Calculated properties

* bare zinc-blende ZnS(110), surface Zn atom (bonded to 3 S, and to N of the adsorbate; 0.2 Å below the adsorbate-free surface's top heavy atom) beside intact adsorbed aniline, θ = 0.82 nm⁻²: r2SCAN ΔSCF on r2SCAN+rVV10 geometries (remark: its lab check passed, but had no case like this; its calibration, in a metal, may not carry over) Zn 2p3/2 core-level binding energy (CLBE, from the surface's pre-adsorption vacuum level, aligned to one measured peak) 1027.12 eV
* hydroxylated rutile SnO2(110) with surface densities of 4.7 terminal and 4.7 bridging OH per nm², Zn atom (in C2H5Zn; bonded to C, and to 2 O of the surface) of the adsorbed product of the step O-H* + ZnEt2 → O-ZnEt* + C2H6, θ = 0.78 nm⁻²: PBEsol ΔSCF on r2SCAN+rVV10 geometries (remark: its lab check passed, but had no case like this; its calibration, in a metal, may not carry over; the product may have lower forms) Zn 2p3/2 core-level binding energy (CLBE, from the surface's pre-adsorption vacuum level, aligned to one measured peak) 1027.13 eV